Calculated properties

r2SCAN+rVV10 predicts that the band of the Hf-Cl stretch of Cl bonded to Hf (mixed with the bend of OH bonded to C and Hf; one mode per cell) at the reacting site after the step O-HfCl3* + glycol → O-HfCl2(OCH2CH2OH)* + HCl (earlier: HfCl4 binds at O-H and loses Cl as HCl) on SiO₂(101) (α-cristobalite, 4.9 single silanols/nm²) (supercell cross-section 1.6 nm²) (remark: the product may have lower forms) has a mean length of the bonds involved in the stretch of 2.359 Å and a Cartesian force constant of the bonded pair projected onto the bond axis of 11.8 eV/Å².